Q: What does G0W0 from r2SCAN, with the vacuum from r2SCAN give for the (1 0 0) face of weberite-type calcium pyroantimonate?
A: The G0W0 ionization potential is 7.71 eV and the depth of the G0W0 quasiparticle conduction band edge below the vacuum level is 3.15 eV.